{"compound": "NH4ZnBP2O8", "space_group": "No. 2", "method": "r2SCAN", "d_NN(N–H) [angstrom]": 1.02, "d_NN(B–O) [angstrom]": 1.46, "d_NN(P–O) [angstrom]": 1.51, "d_NN(Zn–O) [angstrom]": 1.93}
{"compound": "Bi2EuO4Cl", "space_group": "No. 123", "method": "r2SCAN", "d_NN(Bi–O) [angstrom]": 2.23, "d_NN(Eu–O) [angstrom]": 2.41, "d_NN(Bi–Cl) [angstrom]": 3.40}
{"compound": "Al2CO", "space_group": "No. 33", "method": "r2SCAN", "d_NN(Al–C) [angstrom]": 1.90, "d_NN(Al–O) [angstrom]": 1.93}
{"compound": "TaO2", "space_group": "No. 61", "method": "r2SCAN", "d_NN(Ta–O) [angstrom]": 1.96}
{"compound": "Ga2CaBa2As4", "space_group": "No. 12", "method": "r²SCAN+rVV10", "d_NN(Ga–As) [angstrom]": 2.40, "d_NN(Ca–As) [angstrom]": 2.96, "d_NN(Ba–As) [angstrom]": 3.30}
{"compound": "OsMg2H6", "space_group": "No. 225", "method": "r2SCAN", "d_NN(Os–H) [angstrom]": 1.68, "d_NN(Mg–H) [angstrom]": 2.35}
{"compound": "Ba3B2N4", "space_group": "No. 19", "method": "r2SCAN", "d_NN(B–N) [angstrom]": 1.34, "d_NN(Ba–N) [angstrom]": 2.72}
{"compound": "VAg3Se4", "space_group": "No. 215", "method": "r²SCAN+rVV10", "d_NN(V–Se) [angstrom]": 2.39, "d_NN(Ag–Se) [angstrom]": 2.56}
{"compound": "CuSr2O2I2", "space_group": "No. 139", "method": "r²SCAN+rVV10", "d_NN(Cu–O) [angstrom]": 2.01, "d_NN(Sr–O) [angstrom]": 2.60, "d_NN(Sr–I) [angstrom]": 3.33}
{"compound": "BiCrO3", "space_group": "C2/c", "method": "r²SCAN+U", "d_NN(Cr–O) [angstrom]": 1.97, "d_NN(Bi–O) [angstrom]": 2.24}
{"compound": "AgSbTe2", "space_group": "R-3m", "method": "r²SCAN+rVV10", "d_NN(Ag–Te) [angstrom]": 2.98, "d_NN(Sb–Te) [angstrom]": 3.08}
{"compound": "CrLaBaO4", "space_group": "No. 107", "method": "r²SCAN+U", "d_NN(Cr–O) [angstrom]": 1.97, "d_NN(La–O) [angstrom]": 2.44, "d_NN(Ba–O) [angstrom]": 2.54}
{"compound": "RbAuI3", "space_group": "C2/m", "method": "r²SCAN+rVV10", "d_NN(Au–I) [angstrom]": 2.61, "d_NN(Rb–I) [angstrom]": 3.68}
{"compound": "Ag2BaO2", "space_group": "No. 141", "method": "r2SCAN", "d_NN(Ag–O) [angstrom]": 2.08, "d_NN(Ba–O) [angstrom]": 2.58}
{"compound": "ZnMg2Te3", "space_group": "No. 9", "method": "r²SCAN+rVV10", "d_NN(Zn–Te) [angstrom]": 2.65, "d_NN(Mg–Te) [angstrom]": 2.77}
{"compound": "Sc2Zr5O13", "space_group": "R3", "method": "r2SCAN", "d_NN(Sc–O) [angstrom]": 2.07, "d_NN(Zr–O) [angstrom]": 2.07}
{"compound": "PoO2", "space_group": "Fm-3m", "method": "r2SCAN", "d_NN(Po–O) [angstrom]": 2.36}
{"compound": "W2Ag3Na3O6F6", "space_group": "No. 148", "method": "r2SCAN", "d_NN(W–O) [angstrom]": 1.78, "d_NN(W–F) [angstrom]": 2.07, "d_NN(Ag–O) [angstrom]": 2.27, "d_NN(Na–F) [angstrom]": 2.29}
{"compound": "RbAsO2", "space_group": "No. 57", "method": "r2SCAN", "d_NN(As–O) [angstrom]": 1.69, "d_NN(Rb–O) [angstrom]": 2.84}
{"compound": "Sr4TiRuO8", "space_group": "Cmmm", "method": "r2SCAN", "d_NN(Ti–O) [angstrom]": 1.94, "d_NN(Ru–O) [angstrom]": 1.97, "d_NN(Sr–O) [angstrom]": 2.46}
{"compound": "Cr2As", "space_group": "No. 189", "method": "r2SCAN", "d_NN(Cr–As) [angstrom]": 2.48}
{"compound": "KCuPO4", "space_group": "Cmce", "method": "r2SCAN", "d_NN(P–O) [angstrom]": 1.50, "d_NN(Cu–O) [angstrom]": 1.91, "d_NN(K–O) [angstrom]": 2.63}
{"compound": "Fe2O5Te", "space_group": "No. 14", "method": "r²SCAN+U", "d_NN(Te–O) [angstrom]": 1.88, "d_NN(Fe–O) [angstrom]": 1.91}
{"compound": "Ba3GeO4", "space_group": "No. 31", "method": "r2SCAN", "d_NN(Ge–O) [angstrom]": 1.80, "d_NN(Ba–O) [angstrom]": 2.57}